DFT results

At the r²SCAN level, a (11-20) slab of Al14As27Ga13Ge2 (space group R3) (remark: may be polar) shows a γ_surf of 1.1 J m-2.

According to HSE, Al2BBe3Cu3Hg3Te12 (space group I-4) has a calculated band gap with SOC of 1.03 eV.

According to r2SCAN+rVV10, Nb5S2 (space group I4/mmm) has a formation energy of -0.7 eV atom⁻¹.

According to r²SCAN, Au2CuHg2 (space group Cmmm) has a volumetric mass density of 15.32 g/cm³, a formation energy with respect to competing phases of 53 meV/atom, an E_coh per atom of 2.29 eV atom⁻¹ and a total DOS at the Fermi energy of 0.29 per eV per atom.

At the r2SCAN+rVV10 level, KInS2 (space group P212121) shows a shear modulus of 14 GPa and an elastic modulus of 36 GPa.

According to r2SCAN+U+rVV10, a (0 1 -1) slab of B2Cu2O5 (space group P-1) has an ionisation energy of 7.0 eV.

At the r²SCAN level, a (10-10) slab of Al2Au5Mg2PdZn2 (space group P-3m1) shows a γ_surf of 1.0 J m-2.

At the the study of adsorption in HSE06+D4 (starting from r2SCAN's structures) level, a (0 1 0) slab of Fe8O48SbY23 (space group P1) (slab: large) (remark: on one of two sides that nearly tie) shows a H adsorption energy (HSE06+D4) of -0.30 eV.